First-principles data

We ran TASK on ordered AlSb₀.₆As₀.₄ [C2, monoclinic] (remark: doubtful) and found that its me* is 0.33 m_0. We ran DFT (LDA) on SnH₇N₃O₃ [P2₁/c, monoclinic] and found that its me* is 3.76 m_0. We ran hybrid DFT (HSE06) on Ag₂HfSO₆ [Fm-3m, cubic] (under an applied pressure of 7.5 GPa) and found that its me* is 0.35 m_0. We ran WC on KLiSe [P4/nmm, tetragonal] and found that its me* is 0.26 m_0.